Simulation summary

Crystal  Space group  System  Theory  Remark  Result
LiAg3(111) surface  Pm-3m  -  the study of adsorption in HSE06 (starting from r2SCAN's structures)  -  adsorption energy E_ads of COOH calculated with the HSE06 hybrid functional -0.64 eV; adsorption energy E_ads of HCOO calculated with the HSE06 hybrid functional -1.91 eV; HSE06-calculated ΔΔE_ads(COOH − HCOO) 1.273 eV
fergusonite LuTaO4  C2/c  O_i center  the study of a defect (r2SCAN, against HSE06's band edges)  -  ΔEf of the defect at midgap under optimal growth conditions for its formation 2.47 eV; energy to form the interstitial from its elemental reservoir at a mid-gap Fermi level 1.37 eV
Bi2AlS4Br  C2/m  -  HSE06 hybrid DFT  -  theoretical energy band gap 2.54 eV
SmPd5As(001) surface  P4/mmm  -  the study of adsorption in BEEF-vdW (on RPBE's structures)  -  standard deviation of the oxygen adsorption energy over the BEEF-vdW ensemble 0.14 eV; BEEF-vdW ensemble standard deviation of the CO adsorption energy 0.19 eV; BEEF-vdW error estimate for the adsorption energy of O relative to that of CO 0.22 eV
Na2ZrNbSi2O8(PO4)  Cc  -  r2SCAN meta-GGA  -  heat of formation -2.89 eV/atom
BaCu2S2  Pnma  -  r2SCAN+rVV10  -  theoretical density 5.76 g cm⁻³; ΔE vs. competing phases -9 meV per atom; cohesive energy per atom 4.47 eV/atom
Ca8Pt7SnF48  R-3  (01-12) surface  r2SCAN meta-GGA  -  surface energy γ 0.38 J/m²
PrPt4In  F-43m  -  r2SCAN meta-GGA  -  heat of formation -0.86 eV/atom
Sr3Sn4Sb  I4/mcm  -  r2SCAN+rVV10  -  bulk modulus B0 36 GPa
ZrNbNi6  Pmm2  -  r2SCAN meta-GGA  -  theoretical energy band gap 0.00 eV
Ti4ZnC3  P6_3/mmc  -  r2SCAN meta-GGA  -  heat of formation -0.83 eV/atom
BiIn2Te3  Immm  (001) surface  RPBE  relaxed again to a volume 10% larger than its try's  H adsorption energy minus OH adsorption energy (RPBE) 0.31 eV
La3Ni4P4O2  I4/mmm  -  r2SCAN meta-GGA  -  mean atomic volume 16.3 Å³/atom
MnP-type NiSi  Pnma  interstitial N  r2SCAN meta-GGA  -  binding energy (BE) of one additional N atom -1.77 eV; lattice volume expansion due to a single nitrogen interstitial 9.3 Å3; change in the cell's net magnetic moment due to a single nitrogen interstitial 0.00 Bohr magnetons
Ca3Cu4Ge4  Immm  -  r2SCAN+rVV10  -  mean atomic volume 17.8 Å³/atom
C49 HfSi2  Cmcm  -  the RPA on the rivals' mixture (on r2SCAN's orbitals)  -  ΔE_RPA relative to the competing phase mixture 15 meV per atom
Zn4Ni5Te3O18  P3  -  r2SCAN+U  -  bulk modulus B0 174 GPa
LaSnBi  Cmcm  -  r2SCAN+rVV10  -  mean atomic volume 31.1 Å³/atom
TiAg3  P4/nmm  -  r2SCAN meta-GGA  -  bulk modulus B0 108 GPa
Rb2Ir3O8  R-3m  -  r2SCAN meta-GGA  -  theoretical density 6.92 g cm⁻³; ΔE vs. competing phases 69 meV per atom; cohesive energy per atom 4.56 eV/atom; density of states at the Fermi energy 0.29 per eV per atom
Mg2NiNb2O8  C2/c  -  r2SCAN meta-GGA  -  bulk modulus B0 158 GPa
V2OsC  P63/mmc  -  r2SCAN meta-GGA  -  heat of formation -0.47 eV/atom
Hf2InGa2  P4/mbm  (310) surface  r2SCAN meta-GGA  -  surface energy γ 1.34 J/m²
A15 Nb3Sb(221) surface  -  -  GGA-PBEsol  -  surface energy γ 2.31 J/m²
Co3Al2B2  Cmmm  -  GGA-PBEsol  -  heat of formation -0.45 eV/atom
La3MgAl2  P-3m1  -  r2SCAN, from the Fermi surface  -  mean plasma frequency 1.97 eV
BaMg2Bi2  P-3m1  neutral v_Mg center  r2SCAN meta-GGA  -  M_tot(with vacancy) − M_tot(pristine) 0.80 Bohr magnetons
In24WSi23O72  C2  -  HSE06 hybrid DFT  -  theoretical energy band gap 1.29 eV
Eu4Sb2O  I4/mmm  -  r2SCAN meta-GGA  -  heat of formation -1.81 eV/atom
Ca2ScO3(001) surface  Immm  -  r2SCAN+rVV10  -  surface energy γ 0.99 J/m²
BiSbSi2Te6  R3  -  r2SCAN+rVV10  -  shear modulus μ 14 GPa; E-modulus 35 GPa
Cu2BeSiTe4  I-4  -  HSE06 hybrid DFT  -  theoretical smallest direct gap 1.68 eV; theoretical SOC-corrected band gap 1.15 eV